Formula	Symmetry	Method	Formation enthalpy [eV atom⁻¹]
tetragonal K3AuS3	P42/mnm	r2SCAN+rVV10	-0.92
orthorhombic AcIrB	Cmce	r2SCAN	-0.68